a free-standing (110) film of 8 cation layers cut from monoclinic (P21/c) HfO2, with 3 × (O added as a peroxide) on each face per 38 Å² cell by r2SCAN+rVV10 (remark: not checked against measurements) => effective coordination number in cation layer 1 (counted from the surface, mean of both faces) 6.4, effective coordination number in cation layer 2 (counted from the surface, mean of both faces) 7.5, effective coordination number in cation layer 3 (counted from the surface, mean of both faces) 6.7, effective coordination number in cation layer 4 (counted from the surface, mean of both faces) 6.7
unsupported 3-cation-layer (111) slab cleaved from ferroelectric o-Hf₀.₅Zr₀.₅O₂ (Pca21), spontaneous polarization along c, Hf/Zr/Hf/Zr plane sequence, 4 H₂O/45 Å² adsorbed on each face, 1 H⁺/45 Å² shifted from the + face to the − face by r2SCAN+rVV10 (remark: not checked against measurements) => effective coordination number in cation layer 1 (counted from the polarization's positive face) 6.8, effective coordination number in cation layer 2 (counted from the polarization's positive face) 6.7, effective coordination number in cation layer 3 (counted from the polarization's positive face) 6.7